Simulation summary

## kesterite-type Cu2ZnSiS4
r2SCAN+rVV10 results
total magnetic moment per atom: 0.00 μB per atom

## Ca3Sn2O7 (Cmc21)
r2SCAN+rVV10 results
shear modulus: 71 GPa
Young modulus: 185 GPa

## CsMgGaF6 (Imma)
r2SCAN+rVV10 results
total magnetic moment per atom: 0.00 μB per atom

## ScAlB3 (Cmcm)
r2SCAN, with independent particles results
optical constant k of the film at 365 nm: 2.02
Re(ñ) of the film at 365 nm: 3.08